First-principles data

Ba₃Fe₂B₄C₄AsP in Aea2
functional: DFT (r2SCAN)
enthalpy of formation: -0.46 eV atom⁻¹

intermetallic IrAg in Pmmn
functional: DFT (r2SCAN)
enthalpy of formation: 0.04 eV atom⁻¹

intermetallic Fe₂Co₅Ga in P4/mmm
functional: DFT (r2SCAN)
enthalpy of formation: -0.17 eV atom⁻¹

lithium indium sulfide (LiInS₂) in Pnnm
functional: r2SCAN+rVV10
enthalpy of formation: -1.07 eV atom⁻¹

Mn₃Ni₂₄Ge₄Sb in Pm-3m
functional: DFT (r2SCAN)
enthalpy of formation: -0.18 eV atom⁻¹

Sc₃AsSe₆ in C2/c
functional: r2SCAN+rVV10
enthalpy of formation: -1.51 eV atom⁻¹

strontium manganese oxide (Sr₃MnO₅) in P2₁/m
functional: r2SCAN+U
enthalpy of formation: -2.74 eV atom⁻¹

AgHf2O3(BO3) in P21/c
functional: DFT (r2SCAN)
enthalpy of formation: -2.91 eV atom⁻¹

Al3O4 in C2/c
functional: r2SCAN+rVV10
enthalpy of formation: -3.14 eV atom⁻¹

calcium ruthenium indium germanide (CaRuInGe₂) in C2/m
functional: DFT (r2SCAN)
enthalpy of formation: -0.42 eV atom⁻¹

zb-MnAs
functional: DFT (r2SCAN)
enthalpy of formation: -0.17 eV atom⁻¹
measured: MnAs (P63/mmc): formation enthalpy = -0.297 eV/atom (298 K)

titanium niobium oxide (Ti₂NbO₅) in P-1
functional: r2SCAN+U
enthalpy of formation: -3.06 eV atom⁻¹